According to r2SCAN, monoclinic CoNi2PtSi4 in No. 6 (+1% uniaxial strain along [100]) (remark: doubtful) has an energy relative to the unstrained cell of 0.884 meV/atom.
According to r2SCAN+D4, Fr2AsOF5 in I4mm (-1.6% uniaxial strain along [110]) has an energy relative to the unstrained cell of 0.276 meV/atom and a uniaxial stress, positive in tension of -0.241 GPa.
At the r2SCAN level, rhombohedral CuScSeTe in No. 160 (-4.5% uniaxial strain along [11-20]) shows an energy relative to the unstrained cell of 8.504 meV/atom and a uniaxial stress, positive in tension of -2.146 GPa.
According to PET-OMat-S (machine-learned potential), monoclinic Au5Cr in No. 12 (+1% uniaxial strain along [001]) has an energy relative to the unstrained cell of 0.367 meV/atom and a uniaxial stress, positive in tension of 0.689 GPa.
According to AM05, cubic NiPt3Si8 in No. 221 (-1.2% biaxial strain in the (110) plane) (remark: doubtful) has an energy relative to the unstrained cell of 1.546 meV/atom.
At the SevenNet-l3i5 (machine-learned potential) level, Nb5Cr in Cmmm (-1% biaxial strain in the (001) plane) shows an energy relative to the unstrained cell of 1.776 meV/atom and a mean in-plane stress, positive in tension of -1.607 GPa.
According to PBEsol+U, trigonal Hg2SSe3Zn2 in No. 156 (+2.4% biaxial strain in the (0001) plane) has an energy relative to the unstrained cell of 7.949 meV/atom and a mean in-plane stress, positive in tension of 2.230 GPa.
At the r2SCAN level, Zn2GeO4 in R-3 (-1% uniaxial strain along [0001]) shows an energy relative to the unstrained cell of 0.710 meV/atom and a uniaxial stress, positive in tension of -1.700 GPa.
According to EAM (force field), monoclinic Ta5W2 in No. 12 (-1% biaxial strain in the (001) plane) has an energy relative to the unstrained cell of 3.334 meV/atom and a mean in-plane stress, positive in tension of -3.089 GPa.
According to PET-OMAD-S (machine-learned potential), TeO3 in R-3c (-1.6% uniaxial strain along [0001]) has an energy relative to the unstrained cell of 1.394 meV/atom and a uniaxial stress, positive in tension of -2.142 GPa.
According to MACE-MPA-0 (machine-learned potential), rhombohedral As3Ga6InN4 in No. 160 (-0.5% biaxial strain in the (0001) plane) has an energy relative to the unstrained cell of 0.361 meV/atom and a mean in-plane stress, positive in tension of -0.673 GPa.
At the HSE06 level, Mg3Pd4Ga2 in P-3m1 (-2.4% biaxial strain in the (0001) plane) (remark: doubtful) shows an energy relative to the unstrained cell of 13.90 meV/atom.